First-principles data

Compound & Space group & Functional & Result \\
\hline
Rb2NiAs2 & Cmcm, orthorhombic & PBE & density 4.18 g/cm³; energy above competing phases -27 meV/atom; cohesive energy 2.85 eV/atom \\
CrWO4 & Cmmm, orthorhombic & r²SCAN+U & bulk modulus 245 GPa \\
CeEuPt2 & Fm-3m & PBE & energy of formation -1.0 eV/atom \\
KTl2CrF6 & Fm-3m, cubic & r²SCAN & energy of formation -2.7 eV/atom \\
CaThH6 & P4/mmm & r²SCANh & net moment 0.0 μB/atom \\
(CNCl)(CCl4) & P21/m, monoclinic & r²SCAN+D4 & energy of formation 0.0 eV/atom \\
NaOs2Si2 & I4/mmm, tetragonal & r²SCAN+rVV10 & density 9.39 g/cm³; energy above competing phases 114 meV/atom; states at Fermi level 0.58 per eV per atom \\
YScAl3 & Pmmn, orthorhombic & r²SCAN & volume 22 Å³/atom \\